Computed values

| Compound | Space group | Theory | Remark | Energy of mixing from CaTiO3 and CaGeO3 in the I4/mcm structure [meV/atom] |
|---|---|---|---|---|
| Ca2TiGeO6 | I4/m | rigid-ion Morse (force field) | doubtful: the cell and its end members may not have kept one structure | 1.889 |